| Crystal | Space group | System | Theory | Isomeric shift of Np referred to NpAl₂ [mm/s] |
|---|---|---|---|---|
| Np2Rh3Ir3 | Pmmm | 237Np Mössbauer spectrum | r²SCAN | -32 |
| rhombohedral Li₃MnNp₃Se₈ | R3̄m, No. 166 | 237Np Mössbauer spectroscopy | r²SCAN | 12 |